1. (001)-oriented CuAl5 surface in P2/m, d_slab = 13.3 Å: LDA electron work function 4.3 eV